First-principles data

formula; space group; method; E_mix (ref. Ga3AlN4 and In3AlN4, both Cm) [meV/atom]
In2GaAlN4; Cm; LDA; 24.57